{"compound": "the gas-phase protolysis HfCl4 + HI → HfCl3I + HCl", "method": "ωB97X-D3(BJ)", "length of the newly formed Hf–I bond in the first product [Å]": 2.65, "Mayer bond order between the newly bonded Hf and I atoms in the first product": 1.21, "charge on Hf in the first product from Hirshfeld population analysis [e]": 0.59, "length of the newly formed H–Cl bond in the second product [Å]": 1.28, "Mayer bond order of the new H-Cl bond in the second product": 0.99}
{"compound": "gas-phase reaction In(iPr-amd) + H2O → In(OH) + HiPr-amd", "system": "iPr-amd: N,N'-diisopropylacetamidinato", "method": "transition-state theory on r2SCAN-D4//PBE0-D3(BJ)", "remark": "not checked against measurements; the saddle lies below the separated products; the reactants first form a complex; the barrier from the reactants' complex may be much higher", "log10 k_eff (s⁻¹) per molecule at 100 Pa co-reactant pressure and 200 °C": 4.8, "log10 k_eff (s⁻¹) per molecule at 100 Pa co-reactant pressure and 300 °C": 4.2, "log10 k_eff (s⁻¹) per molecule at 100 Pa co-reactant pressure and 400 °C": 3.8}